Computed values

formula  space group  functional  remark  result
Co3VSe4  R3m  r2SCAN shifted to the HSE06 gap  -  calculated optical absorption onset relative to Eg 0.00 eV; direct absorption edge (α = 10 μm⁻¹) 1.83 eV; direct absorption coefficient at 589 nm 24 per μm; η_max of an ideal 0.5 μm thick solar cell (direct transitions only) 28.3 %
Al2Rh2CoFeHf2  P-4m2  DFT-r2SCAN  -  principal component of the electric field gradient at the cobalt site 0.45 ×10²¹ V/m²; Co-site field-gradient asymmetry parameter 0.00; abs(CQ) for Co 4.61 MHz; maximum cobalt nuclear quadrupole resonance (NQR) frequency 0.989 MHz; principal component of the electric field gradient at the aluminum site 0.20 ×10²¹ V/m²; Al-site field-gradient asymmetry parameter 0.91
AuNpP2O8  P-1  DFT-r2SCAN  -  formation enthalpy -2.3 eV/atom
RbKAgF6  Cm  DFT-r2SCAN  -  abs(CQ) for K 0.487 MHz; maximum potassium nuclear quadrupole resonance (NQR) frequency 0.249 MHz; principal component of the electric field gradient at the silver site -18.2 ×10²¹ V/m²; Ag-site field-gradient asymmetry parameter 0.06
Zn3Cu4Ti2  P-3m1  DFT-r2SCAN  -  ρ × λ (worst axis) 18.6 ×10⁻¹⁶ Ω m²
Zn3P2S8  P-3m1  r2SCAN shifted to the HSE06 gap  -  ordinary refractive index at 589 nm 2.33; refractive index at 589 nm for light polarized along c 2.56
Mg2CuF6  Cmce  DFT-r2SCAN  -  band-gap shift per unit pressure -15.1 meV/GPa; calculated bandgap volume deformation potential αV 1.01 eV; calculated hydrostatic deformation potential of the lowest direct gap (dE/d ln V) 1.10 eV; d ln M/d ln V 0.04; bulk modulus B 66.7 GPa
Zn2PbCaF8  I-4  r2SCAN shifted to the HSE06 gap  -  ordinary refractive index at 589 nm 1.61; refractive index at 589 nm for light polarized along c 1.60
KInGe2O6  C2/c  DFT-r2SCAN  -  electron density-of-states effective mass 0.34 m₀; NC (300 K) 5.1e+18 cm^-3; splitting between the lowest and second-lowest conduction bands 2.68 eV; hole effective mass mp* 7.3 m₀; hole DOS mass mdh 14 m₀; NV (300 K) 1.3e+21 cm^-3
C14H19NO5  P-1  r2SCAN+rVV10  -  V/N 9 Å³ per atom
PmCeO2Te  I4mm  r2SCAN shifted to the HSE06 gap  4f levels left out  calculated optical absorption onset relative to Eg 0.41 eV; direct absorption edge (α = 10 μm⁻¹) 3.01 eV; direct absorption coefficient at 589 nm 0.00 per μm; η_max of an ideal 0.5 μm thick solar cell (direct transitions only) 5.9 %
BaGeTeO6  P-6c2  GW (G0W0 from r2SCAN)  -  calculated smallest direct gap 6.17 eV; quasiparticle renormalization factor Z at the VBM 0.78; quasiparticle residue at the bottom of the conduction band 0.84; calculated E_gap with SO coupling 5.86 eV; calculated minimum direct band gap with spin-orbit coupling 6.16 eV
ZnAu5Cu2  I4/mmm  DFT-r2SCAN  -  density of electronic states at εF 0.29 per eV per atom
Pd2NiSc4  R-3m  DFT-r2SCAN  -  mean Bader atomic volume of scandium 12.2 Å³; mean Bader atomic volume of nickel 20.5 Å³; mean Bader atomic volume of palladium 32.3 Å³
SnIrCa  P-62m  DFT-r2SCAN  -  calculated VBM–CBM gap 0.0 eV
MnCr5Si2  P-4m2  DFT-r2SCAN  -  Curie-Weiss temperature θCW -1810 K